DFT results

1. short-circuited Pt(111)/wurtzite Al0.67Sc0.33N(0001)/Pt(111) capacitor, 8 cation planes thick, ordered alloy with zigzag chains of the rarer cation, fcc Pt strained to fit the film, abrupt single-domain model, with Si in place of all the outermost cations at its top interface, polarized away from the top interface: PBEsol on r²SCAN+rVV10 geometries (remark: not checked against measurements) ΔΦBn (top interface, vs. stoichiometric interface) -0.12 eV
2. perovskite CaTiO3:Sn (3 Sn_Ti per 8 f.u.), single SQS realization, relaxed to zero stress then held at constant strain, P1 symmetry, a ≤ b ≤ c in the pseudocubic frame, monodomain state at 0 K: PBEsol (remark: the same calculation in r2SCAN+rVV10 missed its lab check; the cell is polar, so this may be a frozen ferroelectric's response; r2SCAN+rVV10 overestimates undoped CaTiO3's permittivity) average static dielectric constant 71.4, static dielectric constant along a 73.1, static permittivity in the b direction 107, static permittivity parallel to the c axis 34.3